Computed values

The hop of a single Rh impurity into an adjacent W vacancy in W (space group #229) (d = 2.74 Å, Δ(x, y, z) = (0.5, 0.5, 0.5) in fractional coordinates) was studied in LAK + a wind-force scattering model (remark: the same calculation in r2SCAN missed its lab check; its sign is often wrong in transition metals), where its electron-wind coefficient K, the wind's effective charge times the resistivity (negative if pushed along the electron flow) (current along the jump) equals -596 μΩ cm.